DFT results

[HSE06+D3] LiH3SO in C2/m: mean nearest-neighbour distance of O = 0.963 Å, mean nearest-neighbour distance of S = 1.392 Å
[r²SCAN] Co2PtNi3Al6 in P2/m: total magnetic moment per atom = 0.18 μ_B/atom